Computed values

Q: What does rev-vdW-DF2 give for Ag in place of one Si atom in the top plane of the Si/Ti-terminated TiSi(210) surface (axes b < c < a)?
A: The h_Ag above the clean-surface top atomic plane is 0.37 Å, the deviation of the silver atom from the regular lattice position is 0.38 Å, the shortest Ag–Si distance is 2.55 Å, the shortest Ag–Ti distance is 2.71 Å, the partial charge on Ag from Bader analysis is -0.80 e and the largest atomic displacement in the host lattice is 0.13 Å.